Calculated properties

Formula & Symmetry & Method & Elastic constant (C46) [GPa] \\
\hline
C6H12MnN8O2 & C2/c & r²SCAN+rVV10 & -0.8 \\